DFT results

sodium iron arsenide in P4/nmm, +2% uniaxial strain along [001] by PET-OMat-S (machine-learned potential) → strain energy 0.683 meV atom⁻¹, applied uniaxial stress (σ > 0 for tension) 0.600 GPa
CuZn4 in C2/m, +1% uniaxial strain along [100] by GGA-PBE (remark: doubtful) → strain energy 0.430 meV atom⁻¹
Co1 Cu2 Pd3 Sn6 in P-3m1, -3% uniaxial strain along [0001] by r²SCAN → strain energy 6.408 meV atom⁻¹, applied uniaxial stress (σ > 0 for tension) -4.151 GPa
ordered Zr0.5Ti0.5O2 in Cmmm, +2% biaxial strain in the (001) plane, other dimensions held by rigid-ion Morse (force field) → strain energy 15.45 meV atom⁻¹, average in-plane stress (σ_xx + σ_yy)/2 (tensile > 0) 10.13 GPa